Calculated properties

an isolated pair of neutral Os and Ir atoms, lowest electronic state found, spin-unrestricted by scalar-relativistic Hartree-Fock (remark: unlike r2SCAN's) → net number of unpaired spins (0.6 Å apart) 5, net number of unpaired spins (1.1 Å apart) 5, net number of unpaired spins (1.8 Å apart) 5, net number of unpaired spins (2 Å apart) 7